- Ge6Se5Te [C2/m], at 2 GPa: revM06 theoretical smallest valence-to-conduction band gap at the same k-point 1.358 eV
- CuZn2P2O8 [P-1], -2.4% biaxial strain in the (100) plane: HSE longest O bond length in the first coordination shell 1.551 Å, strain component in the direction normal to (100) 1.603 %
- Pu2O2S [P-3m1], +2.4% uniaxial strain along [0001], other dimensions held: optB88-vdW+U largest local magnetic moment (spin contribution) 5.067 μ_B
- Fe2Ni [P-3m1], -3% biaxial strain in the (11-20) plane, other dimensions held: LDA total magnetic moment per atom 1.38 μB/atom
- MnFe3Co3Pt [P4mm]: PET-OMat-S (machine-learned potential) (remark: not the ground state) C44 67.35 GPa, VRH Poisson's ratio 0.357
- CdSnO3 [R32], R3 order with 75% unlike pairs: GGA-PBEsol volume 12.9 Å³/atom
- NbMnAl [P63/mmc]: LDA compression modulus 170 GPa
- ordered Sr0.25Ca0.75Cu [P3m1]: MS-PBEl heat of formation -0.09 eV/atom
- Mg2MnGa3 [R-3m]: PBEsol+DMFT max. long-lived d moment (PM state) 2.001 μ_B, max. instantaneous d moment 2.664 μ_B
- ZrSn [Cmcm]: r2SCAN+SOC near-Fermi-level density of states (DOS, window half-width ≈ 0.2 eV) 0.461 states/eV per atom, average Fermi velocity 3.592 10⁵ m/s
- ordered Ge0.75Si0.25 [P21/m], +1% biaxial strain in the (001) plane: r²SCAN a-axis lattice constant 6.590 Å, b-axis length 3.992 Å, c-axis lattice parameter 6.809 Å, mass density 4.560 g/cm3, average nearest-neighbor distance 2.423 Å, distance from silicon to the closest atom in its first coordination shell 2.398 Å
- NaBiSn2O6 [P4/mmm]: r²SCAN volume 13.1 Å³/atom
- C10H4N2S2 [P-1]: DD-r2SCANH theoretical energy gap 3.71 eV
- Y4SiO8 [C2/m]: GGA-PBEsol heat of formation -3.33 eV/atom
- PdCu4Ag [F-43m]: GGA-PBEsol volume 13.0 Å³/atom
- MgCdSn2O4 [Cmmm]: PET-OMat-S (machine-learned potential) (remark: without LO-TO splitting) highest phonon wavenumber at q = 0 (without LO–TO splitting) 376 cm-1
- Ba2AgLiTe2F2 [P-4m2], +2.25% shear strain between [001] and [100]: GW (G0W0 from HSE06) theoretical smallest valence-to-conduction band gap at the same k-point 3.513 eV, median of the energy distribution of optical transitions 6.425 eV
- V3Cr5 [P4/mmm]: SevenNet-0 (machine-learned potential) volume 12.0 Å³/atom
- Pb5S2SeTe2 [R-3m]: GGA-PBEsol heat of formation -0.46 eV/atom
- La2Pd6In [P-3m1]: HSE (remark: doubtful) near-Fermi-level density of states (DOS, window half-width ≈ 0.2 eV) 0.276 states/eV per atom
- Mo2Co4PtGeSi4 [I4mm]: MACE-MPA-0 (machine-learned potential) lowest ω_opt(Γ) (< 0 if imaginary) 76.38 cm-1
- Al5Sc3 [Cmmm]: r²SCAN ΘD (elastic) 552.5 K
- W5Mn3 [I4/mmm]: r²SCAN (remark: doubtful; without LO-TO splitting) highest phonon wavenumber at q = 0 (without LO–TO splitting) 238 cm-1
- In3P2As [P-4m2], P-4m2 order with 44% unlike pairs: SCAN+rVV10 theoretical energy gap 0.54 eV